{"compound": "transition state of the gas-phase protolysis MoO2Br2 + CH3C(O)OH → MoO2(CH3C(O)O)Br + HBr", "system": "S = 0 pathway", "method": "ωB97X-D3(BJ)", "distance between the Mo and Br atoms of the bond being broken [angstrom]": 3.06, "Mayer bond order for the Mo-Br bond being cleaved": 0.32, "distance between the H and O atoms of the bond being broken [angstrom]": 1.65, "Mayer bond order for the H-O bond being cleaved": 0.11, "forming Mo–O bond length [angstrom]": 1.93, "Mo–O Mayer bond order (forming bond)": 0.66}